Computed values

Zn2Al2SiGeO8F2 in C2 by hybrid DFT (HSE06) => mean distance from the Zn site to its 7 nearest neighbours 2.374 Å
beta-W, [111] axis strained uniaxially by +2% by AM05 (remark: doubtful: the average over energy may be far from the value at the Fermi level itself, and can even change the other way) => density of states within about 0.2 eV of the Fermi level 0.364 states/eV per atom
C in No. 12, [100] axis strained by +1%, remaining dimensions unchanged by DFT (r2SCAN) => hole mass (harmonic mean over directions) 0.503 m_e, energy relative to the unstrained cell 2.085 meV/atom, uniaxial stress, positive in tension 11.34 GPa; vs observed: unstrained C (diamond, Fd-3m): hole mass 1.1 m_e (300 K)
Sn2S3Se in P-1, -1.2% biaxial strain in the (001) plane by rev-vdW-DF2 (remark: doubtful) => hole mass (harmonic mean over directions) 1.341 m_e